First-principles data

Ca$_4$CdO$_5$ (I4/m) was studied in r²SCAN, where its density equals 4.31 g/cm³, its energy above competing phases equals 0 meV/atom and its cohesive energy equals 5.20 eV/atom.